Calculated properties

We ran r²SCAN on BaO$_6$RbWY in F$\bar{4}$3m, No. 216 (temperature: 300) and found that its lattice thermal conductivity along [001] at 300 K obtained by solving the BTE with r2SCAN force constants is 3.37 W/(m·K).

We ran r²SCAN+U on AgNiO$_4$V in Pnma, No. 62 and found that its volume is 11.7 A^3/atom.

We ran r²SCAN on AcAlN$_2$ in P2$_1$2$_1$2$_1$, No. 19 and found that its K$_0$ is 120 GPa.

We ran r²SCAN on HgGa2O4 in Pnma and found that its rigidity modulus is 59 GPa and its E-modulus is 151 GPa.

When HfMoNbV$_3$ in R3m, No. 160 is calculated with r²SCAN, the energy relative to competing phases is 9 meV/atom and the DOS(E$_F$) is 1.51 per eV per atom.

We ran r²SCAN+rVV10 on Cu$_2$InS$_4$Sb in Cm, No. 8 and found that its total magnetic moment per atom is 0.00 μB/atom.

When BaLiN in Pca2$_1$, No. 29 is calculated with r²SCAN+rVV10, the energy relative to competing phases is 25 meV/atom.

We ran r²SCAN on Y8Pt8O27 in Pmm2 (temperature: 300, grain: 50) and found that its lattice thermal conductivity along [001] at 300 K obtained by solving the BTE with r2SCAN force constants is 13.42 W/(m·K) and its fraction of bulk lattice thermal conductivity retained at a grain size of 50 nm at 300 K (r2SCAN) is 29 %.

We ran r²SCAN on GeO$_4$Ti in Cmmm, No. 65 (temperature: 300, grain: 20) and found that its lattice thermal conductivity along [001] at 300 K obtained by solving the BTE with r2SCAN force constants is 29.57 W/(m·K).

We ran r²SCAN0 on C-type scandium oxide and found that its static dielectric constant ε$_0$ is 13.6. Experiment gives it a static permittivity of 14 (bixbyite).

When LiRuSiV in P4/nmm, No. 129 is calculated with r²SCAN, the formation enthalpy is -0.28 eV per atom.

We ran r²SCAN+rVV10 on CsS$_3$Ta in P6$_3$/mmc, No. 194 and found that its rigidity modulus is 14 GPa and its E-modulus is 36 GPa.

We ran r²SCAN on O$_9$Ta$_2$Ti$_2$ in P2/m, No. 10 and found that its total magnetic moment per atom is 0.00 μB/atom.

We ran HSE06 on BiS$_3$Sb in R3m, No. 160 and found that its calculated smallest direct band-gap energy E$_g$,dir is 1.04 eV.

When Li4LuSc3C2O4 in R-3m is calculated with r²SCAN, the K$_0$ is 132 GPa.

When AsCd$_2$I in I$\bar{4}$2d, No. 122 (temperature: 300, mass of: As, mass: 121.8) is calculated with Boltzmann equation in PET-MAD, on a structure that the potential relaxed and DFT didn't, with As's mass set to 121.8, the average fractional linewidth Γ/ω at T = 300 K from the ML-potential phonon BTE with a fictitious mass for one atomic species is 8.66 %.

When BrCuSeTe in P2$_1$/c, No. 14 (temperature: 600, bands: hse06, carriers: holes, doping: 19) is calculated with strained cells' stresses (r²SCAN+rVV10), the longitudinal elastic constant supplied to AMSET is 37 GPa.

When B$_2$Ba$_2$CdO$_6$ in Ccce, No. 68 is calculated with r²SCAN0 (remark: without LO-TO splitting), the top zone-centre optical mode is 1403 1/cm.

When HgZn4Te5 in P21 (carriers: both) is calculated with HSE06 with spin-orbit coupling where it matters, averaged at 300 K, over all directions, the ⟨m$_h$*⟩ (HSE06) is 0.44 m₀.

We ran r²SCAN on InS$_2$Sn in P4/mmm, No. 123 and found that its total magnetic moment per atom is 0.00 μB/atom.

When TaO(PO$_4$) (tantalum oxyphosphate) in P4/n, No. 85 is calculated with r²SCAN, the calculated smallest direct band-gap energy E$_g$,dir is 4.78 eV.

When Sc2Pd4SnGe in P4/mmm is calculated with PBEsol, the rigidity modulus is 33 GPa and the E-modulus is 92 GPa.

We ran r²SCAN on Fe$_3$Ni in R$\bar{3}$m, No. 166 and found that its K$_0$ is 189 GPa.

When Cl$_2$GaNaS in C2/c, No. 15 (temperature: 300) is calculated with Boltzmann equation in PET-MAD, on a structure that the potential relaxed and DFT didn't, the mean ratio of phonon linewidth to phonon frequency at 300 K from the Boltzmann equation with MLIP force constants is 8.00 %.

When V2SiO4 in Pmma is calculated with r²SCAN+U, the crystallographic density D$_x$ is 4.54 g/cc and the energy relative to competing phases is 17 meV/atom.

We ran HSE06 on Be$_4$MoO$_7$ in P6$_3$mc, No. 186 and found that its calculated VBM–CBM gap is 3.23 eV.

When In$_4$Pd$_3$Zn in Im$\bar{3}$m, No. 229 is calculated with r²SCAN+rVV10, the K$_0$ is 115 GPa.

We ran HSE06 on AlCuGe$_2$N$_4$ in Pc, No. 7 and found that its calculated smallest direct band-gap energy E$_g$,dir is 2.50 eV.

When the (111) surface of AlLaO$_5$Sr$_2$ in P2$_1$/c, No. 14 is calculated with r²SCAN, the surface formation energy is 1.07 J m-2.

When GePt$_2$S$_6$ in P$\bar{3}$1m, No. 162 is calculated with TASK, the calculated TASK band gap indirectness (E$_{dir}$ − E$_g$) is 0.07 eV.

When PtS$_2$ (platinum disulfide) in P$\bar{3}$m1, No. 164 (carriers: electrons) is calculated with a thermal average over PBEsol's bands (fitted to HSE06's, with spin-orbit coupling), the electron conductivity mass m*$_c$ from the HSE06 band structure is 0.373 m₀.

We ran r²SCAN, at 300 K with vibrations on Ca$_2$In$_2$O$_5$ in Pnma, No. 62 and found that its mean atomic volume at T = 300 K (r²SCAN, lattice vibrations included) is 14.36 A^3/atom.